When the band of the twist of NH2 bonded to Hf and Si (mixed with the rock of NH2 bonded to Hf and Si; the lower in wavenumber of 2 such; one mode per cell) at the reacting site after the step N-H* + N-Hf(NH2)3* → (N)2Hf(NH2)2* + NH3 (earlier: HfCl4 binds at N-H and loses Cl as HCl, then NH3 replaces the grafted group's Cl with NH2, releasing HCl (three times)) on (0001) surface of β-Si3N4 bearing 6.0 NH2 and 6.0 NH per square nanometer (1.5 nm² supercell) is calculated with PBEsol (remark: not checked against measurements; the product may have lower forms), the IR band intensity per simulation cell (electric field along the surface normal) is 91 km/mol.

We ran rev-vdW-DF2 on the band of the Si-O stretch of OH bonded to Si (mixed with the bend of OH bonded to Si; motion of the slab's own bonds; 6 modes per cell) at the reacting site before the step O-H* + HfCp(NMe2)3 → O-Hf(C5H5)(NMe2)2* + HNMe2 on α-cristobalite SiO2(101) surface with 4.9 single silanol groups per nm² (1.6 nm² supercell) (remark: not checked against measurements) and found that its IR band intensity per simulation cell (electric field along the surface normal) is 410 km/mol.